hexagonal ordered Ta₀.₅Nb₀.₅N (112̄0) (P6̄m2), 4.4 Å film | GGA-PBE | work function 4.00 eV